Relaxed structures from a DFT study of Hg on Si's site in SiGe (F-43m); an ordered alloy

They can include metastable forms, forms that only their symmetry keeps from distorting, and reference structures, such as a clean host or a free molecule. Many lattices were held, and may come from another functional. Learned potentials proposed many of the starting structures, and made any amorphous part.

A supercell with the defect (108 Ge, 1 Hg and 107 Si atoms), relaxed in HSE06:
216
Lattice="-0.0001 0 -16.6403 16.6402 0 0.0001 0 -16.6402 0" pbc="T T T"
Ge 11.079 -16.636 -16.636
Ge 11.085 -11.085 -16.637
Ge 2.776 -8.319 -16.638
Ge 8.323 -8.342 -16.635
Ge 13.875 -8.319 -16.637
Ge 5.579 -5.571 -16.636
Ge 11.078 -5.557 -16.633
Ge 0.023 -5.528 -16.629
Ge 8.318 -2.776 -16.637
Ge 13.836 -2.767 -16.62
Ge 16.463 -0.006 -16.586
Ge 2.863 -2.846 -16.537
Si 1.37 -15.309 -15.289
Si 6.924 -15.265 -15.264
Si 12.471 -15.253 -15.25
Si 4.144 -12.508 -15.271
Si 9.702 -12.479 -15.255
Si 15.253 -12.49 -15.262
Si 1.386 -9.71 -15.257
Si 6.924 -9.722 -15.255
Si 12.484 -9.708 -15.253
Si 15.261 -6.924 -15.256
Si 9.703 -6.95 -15.247
Si 4.163 -6.934 -15.249
Si 1.422 -4.181 -15.209
Si 6.946 -4.171 -15.242
Si 12.461 -4.17 -15.242
Si 4.213 -1.428 -15.206
Si 9.702 -1.389 -15.25
Si 15.183 -1.39 -15.182
Ge 5.536 -13.881 -13.879
Ge 11.084 -13.863 -13.867
Ge 16.635 -13.893 -13.885
Ge 2.769 -11.111 -13.882
Ge 8.314 -11.097 -13.868
Ge 13.87 -11.098 -13.869
Ge 0.003 -8.319 -13.869
Ge 5.543 -8.331 -13.869
Ge 11.098 -8.327 -13.863
Ge 8.325 -5.564 -13.859
Ge 13.867 -5.548 -13.865
Ge 0.001 -2.781 -13.864
Ge 11.078 -2.778 -13.855
Ge 2.771 -0.029 -13.884
Ge 8.314 -0.002 -13.867
Ge 2.774 -5.578 -13.829
Ge 5.591 -2.784 -13.823
Ge 13.812 0.002 -13.816
Si 4.151 -15.266 -12.492
Si 9.702 -15.252 -12.483
Si 15.248 -15.258 -12.478
Si 1.384 -12.493 -12.492
Si 6.927 -12.486 -12.487
Si 12.48 -12.479 -12.484
Si 4.157 -9.721 -12.488
Si 9.706 -9.71 -12.48
Si 15.255 -9.706 -12.485
Si 1.389 -6.957 -12.458
Si 6.931 -6.944 -12.479
Si 12.483 -6.936 -12.478
Si 4.169 -4.17 -12.47
Si 9.704 -4.171 -12.47
Si 15.254 -4.162 -12.476
Si 1.385 -1.393 -12.478
Si 6.96 -1.392 -12.453
Si 12.447 -1.393 -12.45
Ge 11.074 -16.635 -11.081
Ge 2.773 -13.872 -11.103
Ge 8.316 -13.865 -11.099
Ge 13.865 -13.86 -11.095
Ge 5.546 -11.096 -11.1
Ge 11.093 -11.093 -11.094
Ge 16.638 -11.094 -11.102
Ge 2.777 -8.341 -11.087
Ge 8.32 -8.322 -11.092
Ge 13.869 -8.322 -11.092
Ge 0.001 -5.553 -11.091
Ge 5.549 -5.559 -11.086
Ge 11.097 -5.551 -11.089
Ge 2.777 -2.777 -11.094
Ge 8.334 -2.781 -11.074
Ge 13.865 -2.776 -11.09
Ge 0 -0.002 -11.094
Ge 5.545 -0.003 -11.099
Si 1.386 -15.252 -9.71
Si 6.931 -15.251 -9.715
Si 12.477 -15.247 -9.713
Si 4.159 -12.477 -9.714
Si 9.706 -12.479 -9.709
Si 15.252 -12.472 -9.71
Si 1.386 -9.706 -9.706
Si 6.933 -9.708 -9.708
Si 12.482 -9.705 -9.706
Si 4.162 -6.944 -9.705
Si 9.708 -6.934 -9.704
Si 15.256 -6.935 -9.702
Si 1.388 -4.162 -9.708
Si 6.935 -4.167 -9.703
Si 12.482 -4.161 -9.702
Si 4.162 -1.388 -9.709
Si 9.71 -1.387 -9.704
Si 15.251 -1.386 -9.708
Ge 2.778 -16.635 -8.327
Ge 8.333 -16.633 -8.343
Ge 13.862 -16.633 -8.332
Ge 0 -13.855 -8.331
Ge 5.547 -13.86 -8.333
Ge 11.096 -13.859 -8.323
Ge 2.776 -11.079 -8.332
Ge 8.32 -11.092 -8.322
Ge 13.869 -11.085 -8.317
Ge -0.001 -8.316 -8.308
Ge 5.548 -8.322 -8.317
Ge 11.095 -8.319 -8.318
Ge 2.776 -5.548 -8.322
Ge 8.32 -5.549 -8.316
Ge 13.869 -5.548 -8.317
Ge 0.003 -2.77 -8.325
Ge 5.551 -2.774 -8.324
Ge 11.085 -2.777 -8.326
Si 1.387 -12.459 -6.956
Si 6.966 -1.387 -6.968
Si 12.457 -1.373 -6.955
Si 4.168 -15.247 -6.944
Si 9.703 -15.243 -6.944
Si 15.249 -15.243 -6.948
Si 6.93 -12.475 -6.937
Si 12.482 -12.474 -6.933
Si 4.159 -9.703 -6.93
Si 9.708 -9.703 -6.932
Si 15.257 -9.703 -6.922
Si 1.395 -6.922 -6.922
Si 6.933 -6.933 -6.93
Si 12.485 -6.93 -6.928
Si 4.162 -4.16 -6.936
Si 9.708 -4.161 -6.93
Si 15.256 -4.147 -6.931
Si 1.389 -1.38 -6.941
Ge 0.005 -16.619 -5.569
Ge 5.603 -16.632 -5.602
Ge 11.077 -16.632 -5.555
Ge 8.326 -13.851 -5.556
Ge 2.772 -13.839 -5.584
Ge 13.826 -2.77 -5.583
Ge 2.792 -2.749 -5.555
Ge 13.866 -13.864 -5.548
Ge 0.001 -11.096 -5.543
Ge 5.545 -11.092 -5.546
Ge 11.1 -11.081 -5.547
Ge 2.775 -8.314 -5.534
Ge 8.318 -8.318 -5.545
Ge 13.876 -8.305 -5.539
Ge 0.003 -5.52 -5.53
Ge 5.546 -5.543 -5.543
Ge 11.093 -5.548 -5.545
Ge 8.32 -2.775 -5.549
Si 1.41 -15.231 -4.202
Si 6.946 -15.248 -4.173
Si 12.459 -15.24 -4.169
Si 4.159 -12.483 -4.164
Si 9.705 -12.464 -4.166
Si 15.261 -12.493 -4.154
Si 1.387 -9.708 -4.157
Si 6.928 -9.701 -4.16
Si 12.492 -9.701 -4.156
Si 9.709 -6.934 -4.157
Si 6.933 -4.158 -4.155
Si 12.477 -4.151 -4.156
Si 4.237 -1.363 -4.224
Si 9.703 -1.384 -4.164
Si 15.194 -1.345 -4.218
Si 4.155 -6.918 -4.149
Si 15.266 -6.918 -4.143
Si 1.412 -4.111 -4.132
Ge 2.845 -16.617 -2.928
Ge 16.483 -2.787 -2.879
Ge 8.319 -16.639 -2.776
Ge 13.832 -16.624 -2.778
Ge 0.007 -13.895 -2.774
Ge 5.558 -13.868 -2.782
Ge 11.078 -13.852 -2.776
Ge 2.773 -11.101 -2.773
Ge 8.318 -11.081 -2.778
Ge 13.872 -11.096 -2.773
Ge 0.008 -8.318 -2.764
Ge 5.542 -8.316 -2.769
Ge 11.096 -8.321 -2.774
Ge 8.318 -5.551 -2.772
Ge 13.856 -5.542 -2.766
Ge 5.543 -2.77 -2.77
Ge 11.08 -2.772 -2.771
Ge 2.781 -5.524 -2.744
Si 4.162 -15.279 -1.423
Si 9.702 -15.25 -1.389
Si 15.214 -15.239 -1.384
Si 1.384 -12.494 -1.393
Si 6.937 -12.477 -1.391
Si 12.461 -12.464 -1.39
Si 4.156 -9.709 -1.387
Si 9.71 -9.707 -1.386
Si 15.256 -9.708 -1.385
Si 6.952 -6.954 -1.382
Si 1.39 -6.926 -1.38
Si 12.476 -6.935 -1.374
Si 9.702 -4.164 -1.384
Si 15.245 -4.143 -1.356
Hg 1.463 -1.372 -1.352
Si 6.937 -1.389 -1.388
Si 12.465 -1.383 -1.384
Si 4.2 -4.172 -1.349
Ge 2.76 -13.909 -0.027
Ge 8.312 -13.868 -0.001
Ge 13.834 -13.847 -0.004
Ge 0.003 -11.102 -0.004
Ge 5.534 -11.11 -0.006
Ge 5.529 -0.022 -0.007
